Calculations on the reaction RuCpEt(CO)2 → Ru(C5H5)Et(CO)* + CO (RuCpEt(CO)2 = dicarbonyl(cyclopentadienyl)(ethyl)ruthenium) at a full inhibitor layer of (dimethylamino)trimethylsilane (bound by SiMe3(NMe2) + H* → SiC3H9* + C2H7N; 2.8 per nm²), less one molecule per cell, on amorphous SiO₂ with 4.1 OH/nm² (in-plane cell area 1.45 nm², pressure of the gas 10 Pa) with transition-state theory on optB88-vdW//r2SCAN+rVV10 (remark: not checked against measurements; one patch of a glass that a learned potential made; the slab has a lower form; with estimated vibrations) yield a log k (base 10, k in s⁻¹) for the surface reaction from the adsorbed state at 250 °C of -8.6.

Calculations on the reaction MoO2Cl2 → MoO2Cl* + Cl* at a full inhibitor layer of acetylacetone (enol) (bound by Hacac + OH* → C5H7O2* + H2O; 3.3 per nm²), less one molecule per cell, on amorphous HfO2 with 6.7 OH per nm² (1.19 nm² cell, gas at 10 Pa) with transition-state theory on ωB97M-V//r2SCAN+rVV10 (remark: not checked against measurements; from a constrained structure, not a true saddle; one patch of a glass that a learned potential made; the top may be a constrained point on the way into the layer; with estimated vibrations) yield a log k (base 10, k in s⁻¹) for the surface reaction from the adsorbed state at 400 °C of 2.4.

Calculations on the reaction Mo(CO)6 → MoC6O6(NH2)* (in which the surface's Si-N bond parts, with what it took from the surface in brackets) at a full inhibitor layer of acetylacetone (enol) (bound by Hacac + NH2* → C5H7O2* + NH3; 3.4 per nm²) on a-Si₃N₄ slab terminated by NH₂ (4.3 nm⁻²) and NH (4.3 nm⁻²) (in-plane cell area 1.16 nm², pressure of the gas 10 Pa) with transition-state theory on rev-vdW-DF2//r2SCAN+rVV10 (remark: not checked against measurements; from a constrained structure, not a true saddle; its edge-sharing tetrahedra may be unusually reactive; one patch of a glass that a learned potential made; the slab has a lower form; with estimated vibrations) yield a log k (base 10, k in s⁻¹) for the surface reaction from the adsorbed state at 250 °C of -30.5.

Calculations on the reaction [CH3O3S]* + Hf(NMe2)4 → NMe2* + [CH3O3S]Hf(NMe2)3* (Hf(NMe2)4 = tetrakis(dimethylamido)hafnium) at a full inhibitor layer of methanesulfonic acid (bound by MeSO3H → CH3SO3* + ½ H2; 5.7 per nm²), less one molecule per cell, on bare Ru(0001) slab (in-plane cell area 1.57 nm², pressure of the gas 10 Pa) with transition-state theory on rev-vdW-DF2//r2SCAN+rVV10 (remark: not checked against measurements; with estimated vibrations) yield a log k (base 10, k in s⁻¹) for the surface reaction from the adsorbed state at 250 °C of -9.2.

With transition-state theory on optB88-vdW//r2SCAN+rVV10, we obtain for the reaction [C5H14NSi]* + Mo(MeCp)(CO)2(NO) → MeCp* + [C5H14NSi]Mo(CO)2(NO)* (Mo(MeCp)(CO)2(NO) = dicarbonyl(methylcyclopentadienyl)(nitrosyl)molybdenum) at a full inhibitor layer of (dimethylamino)trimethylsilane (bound by SiMe3(NMe2) → SiC5H14N* + ½ H2; 2.0 per nm²) on bare W(110) slab (in-plane cell area 1.48 nm², pressure of the gas 10 Pa) (remark: not checked against measurements; from a constrained structure, not a true saddle; with estimated vibrations) a log k (base 10, k in s⁻¹) for the surface reaction from the adsorbed state at 250 °C of -24.5.

With transition-state theory on optB88-vdW//r2SCAN+rVV10, we obtain for the reaction Mo(NtBu)2(NMe2)* + H2 → MoH(NtBu)(NHtBu)(NMe2)* on amorphous Al2O3 with 7.2 OH per nm², carrying the product of O-H* + Mo(NtBu)2(NMe2)2 → O-Mo(NtBu)2(NMe2)* + HNMe2 (2.22 nm² cell, gas at 10 Pa) (remark: not checked against measurements; one patch of a glass that a learned potential made; the precursor's own reaction is doubtful; the slab has a lower form; with estimated vibrations) a log k (base 10, k in s⁻¹) for the surface reaction from the adsorbed state at 250 °C of -5.1.

Calculations on the reaction [C5H7O2]* + Ta(NMe2)5 → NMe2* + [C5H7O2]Ta(NMe2)4* (Ta(NMe2)5 = pentakis(dimethylamido)tantalum) at a full inhibitor layer of acetylacetone (enol) (bound by Hacac → C5H7O2* + ½ H2; 2.7 per nm²) on bare Cu(111) slab (in-plane cell area 1.48 nm², pressure of the gas 10 Pa) with transition-state theory on rev-vdW-DF2//r2SCAN+rVV10 (remark: not checked against measurements; from a constrained structure, not a true saddle; with estimated vibrations) yield a log k (base 10, k in s⁻¹) for the surface reaction from the adsorbed state at 250 °C of -0.3.

Calculations on the reaction [C5HF6O2]* + Ru(tmm)(CO)3 → [C5HF6O2]Ru(tmm)(CO)2* + CO (Ru(tmm)(CO)3 = tricarbonyl(trimethylenemethane)ruthenium) at a full inhibitor layer of hexafluoroacetylacetone (enol) (bound by Hhfac → C5HO2F6* + ½ H2; 2.8 per nm²) on bare TiN(100) surface (in-plane cell area 1.78 nm², pressure of the gas 10 Pa) with transition-state theory on rev-vdW-DF2//r2SCAN+rVV10 (remark: not checked against measurements; from a constrained structure, not a true saddle; its electronic state is in doubt; with estimated vibrations) yield a log k (base 10, k in s⁻¹) for the surface reaction from the adsorbed state at 250 °C of -47.2.

Calculations on the reaction O-H* + HfCp2Me2 → O-Hf(C5H5)Me2* + CpH (HfCp2Me2 = bis(cyclopentadienyl)dimethylhafnium) on OH-terminated a-WO₃ (4.1 OH/nm²) as a model for tungsten native oxide (in-plane cell area 1.46 nm², pressure of the gas 10 Pa) with transition-state theory on HSE06-D3(BJ)//r2SCAN+rVV10 (remark: r2SCAN+rVV10 missed its lab check on sticking probabilities; a higher saddle may lie on the way; an unconfirmed saddle; one patch of a glass that a learned potential made; with estimated vibrations) yield a log k (base 10, k in s⁻¹) for the surface reaction from the adsorbed state at 250 °C of 2.7.